Simulation summary

NaMnSb [P4/nmm] (spins: c) was studied in r2SCAN with spin-orbit coupling, where its energy gap at the r²SCAN level with spin–orbit interaction equals 0.71 eV.
Within r2SCAN with spin-orbit coupling, K2AuBi [Cmcm] is found to have an energy gap at the r²SCAN level with spin–orbit interaction of 1.12 eV.